Simulation summary

## CaNi$_2$Nb$_2$O$_7$ [I4/mmm]
PBE+U results
magnetic moment per atom: 0.18 μ_B/atom

## Zn$_4$GeSi$_3$N$_8$ [P$\bar{4}$], +1.6% biaxial strain in the (110) plane, other dimensions held
r²SCAN results
remark: doubtful
orientationally averaged effective hole mass (harmonic average): 1.370 m_0

## 3C-Ag
SevenNet-l3i5 (machine-learned potential) results
Hill shear modulus: 21.60 GPa
aggregate Young's modulus Y (VRH): 60.15 GPa
elastic constant C$_{11}$: 111.1 GPa
elastic constant C$_{12}$: 84.28 GPa
elastic constant C$_{44}$: 29.73 GPa
measured: shear modulus = 30.3 GPa (293 K, isotropic aggregate), Young's modulus = 83 GPa (bulk reference value), C11 = 122 GPa (fcc), C12 = 93.67 GPa (single crystal, 293 K, adiabatic), C44 = 46.1 GPa (single crystal)

## L10 NiPt [P4/mmm]
MEAM (force field) results
V/N: 13.0 Å3/atom

## B2 FeCo
PBEsol results
density of states within about 0.2 eV of the Fermi energy: 0.729 states/eV per atom
degree of spin polarisation around E$_F$: -60.82 %
largest atomic spin magnetic moment: 2.717 μB
measured: ordered moment = 3.05 μB (ordered CsCl type, for Fe, approximate)

## Ba$_2$OsGaO$_6$ [Fm$\bar{3}$m]
MACE-MPA-0 (machine-learned potential) results
remark: not the ground state; without LO-TO splitting
ω$_{max}$(Γ): 676 cm-1

## Ti$_3$VAl$_2$C$_2$ [P3m1], +1% biaxial strain in the (0001) plane
r²SCAN results
energy relative to the unstrained structure: 2.577 meV atom⁻¹
mean in-plane stress σ$_∥$ (positive = tensile): 3.148 GPa

## half-Heusler YNiBi
r²SCAN results
computed E$_g$ (direct): 0.888 eV